Within DD-PBE0 on HSE06 geometries, the (Ge_Al–S_N) defect complex in 2H-AlN (charge -1, spin 1/2, about Cs symmetry, nucleus: Al with 4 N at 1.86 to 1.91 Å, 3.18 Å from the atom with the most spin, mean of 2 alike) (remark: the isotropic part lacks core polarization) is found to have an a_iso(²⁷Al) of 8.32 MHz and a ²⁷Al dipolar hyperfine coupling b (A_∥ = a_iso + 2b) of 0.49 MHz.